ωB97X-D3(BJ) predicts that the gas-phase reaction Si(CH3)3(OCH3) + SiF(OSiH3)3 → SiF(CH3)3 + Si(OCH3)(OSiH3)3 (second reactant: a molecular model of a fluoride; surface modeled: silica) has a S(products) − S(reactants) at 298 K and 1 bar of 5.2 J/(mol K) and a ΔZPVE from reactants to products of -0.5 kJ/mol.
transition-state theory on rev-vdW-DF2//r²SCAN+rVV10 gives the reaction Ru(dmbd)(CO)3 → Ru(dmbd)(CO)2* + CO* (Ru(dmbd)(CO)3 = tricarbonyl(2,3-dimethylbutadiene)ruthenium) on bare Co(0001) (0.84 nm² cell, gas at 10 Pa) (remark: this method missed its lab check on sticking probabilities) a log10(k/s⁻¹) from the adsorbed state at 250 °C of 12.4.
ωB97M-V/SMD//B3LYP-D4 predicts that the aqueous reaction Si(NH2)2F-NHSiH3 + OH⁻ (Si–N scission, SiN_x cluster model) (1 further explicit water, etchant at 1 mol/L, associative path) (remark: this method missed its lab check; in ωB97M-V/SMD it lies below a neighboring minimum, so is no barrier from that side; with so few waters the separated reactants lie too high, so the etchant seems too reactive) has a Gibbs free energy of the second transition state (H transfer) relative to the separated reactants at 25 °C of 16.6 kJ/mol and a Gibbs free energy of TS3 (Si-N bond cleavage and H transfer) relative to the separated reactants at 25 °C of 15.2 kJ/mol.
RPBE//r²SCAN+rVV10 gives the etch step (*Ge)GeF3 + HF(g) → *GeH + GeF4(g) (HF breaking the last Ge-Ge back bond; once the site has reacted with 2 HF) on H-terminated Ge(111) (one H per surface Ge atom) (1.25 nm² cell) (remark: not checked against measurements; may include the relief of strain in an etched pit; other bonds change too; the product probably lies well above its usual form) a net energy change from isolated reactants to isolated products of 0.74 eV.
RPBE on r²SCAN geometries predicts that rhenium in place of an tantalum atom in amorphous Ta2N (mean over sites) (remark: not checked against measurements; a learned potential made the glass) has a substitutional defect formation energy (bulk Re and bulk Ta reservoirs) of 1.31 eV.
harmonic transition-state theory on RPBE//rev-vdW-DF2 gives the dissociation of adsorbed CHCCHCHC to adsorbed CHCHC and CHC on N-terminated ε-TaN(10-11) (remark: the barrier may be far too high, as the path may not begin at the reactant's lowest pose) a log10 of the rate constant of the forward reaction in s⁻¹ at 200 °C of -2.0, a log10 of the rate constant of the forward reaction in s⁻¹ at 300 °C of 0.6, a log10 of the rate constant of the forward reaction in s⁻¹ at 400 °C of 2.4 and a log10 of the reverse reaction rate per site in s⁻¹ at unit coverages and 300 °C of 0.4.
ωB97X-D3(BJ) gives gaseous SeI3⁻ (singlet, anion of: selenium triiodide) an ω_1 (harmonic, 6 modes in ascending order) of 51 cm-1, an ω_2 (harmonic, 6 modes in ascending order) of 68 cm-1, an ω_3 (harmonic, 6 modes in ascending order) of 81 cm-1, an ω_4 (harmonic, 6 modes in ascending order) of 126 cm-1, an ω_5 (harmonic, 6 modes in ascending order) of 139 cm-1 and an ω_6 (harmonic, 6 modes in ascending order) of 275 cm-1.
rev-vdW-DF2 predicts that (benzene)(1,3-cyclohexadiene)ruthenium adsorbed on Mo(110), with half a layer of O in threefold hollows (2×1) (coverage 0.89 per nm², reacted: split into RuC6H8 (on Mo and O) and C6H6 (unbound), 6 Ru-C bonds opened) (remark: not checked against measurements; other products may be lower) has a ΔE_ads, reactive, from the gas phase (exothermic < 0) of -2.02 eV.
r2SCAN predicts that a Zn atom (bonded to 5 O; 3.52 Å from the defect) at interstitial H (charge +1; as a hydroxyl; nearest metals Zn at 2.4 Å, In at 2.5 Å, Ga at 2.5 Å, Ga at 2.5 Å and Zn at 2.6 Å) in amorphous In-Ga-Zn oxide (In:Ga:Zn = 2:1:2) (remark: not checked against measurements; a learned potential made the glass; without the cell's charged background, about 0.2 eV higher per unit of positive charge; with the core hole its sign may differ) has an initial-state Zn 1s core-level shift (CLS) from the mean Zn binding energy in the defect-free film of 0.30 eV and an initial-state contribution to the Zn 1s binding energy shift, referenced to the same atom with no defect present of -0.01 eV.
RPBE//rev-vdW-DF2 gives the decomposition of surface-bound RuCl(CO)3 to surface-bound RuCl(CO)2 and CO on aluminum-terminated RuAl(100) (remark: this method puts whole depositions too far uphill) a ΔrE for separately adsorbed species of -0.45 eV.
RPBE//rev-vdW-DF2 gives Al(C2H5)3Cl* + Ti(CH3)Cl2* -> Al(C2H5)2Cl* + Ti(C2H5)(CH3)Cl2* on Al-terminated Al3Ti (110) (remark: this method puts whole depositions too far uphill) a ΔrE for separately adsorbed species of -0.16 eV.
r2SCAN predicts that the Co interstitial (Co_i) in monoclinic B4C (space group Cm, No. 8) has a Bader charge on Co for defect charge state q = +2 of 0.74 e, a Bader charge on Co for defect charge state q = +1 of 0.49 e, a Bader charge on Co for defect charge state q = 0 of 0.20 e and a Bader charge on Co for defect charge state q = -1 of 0.07 e.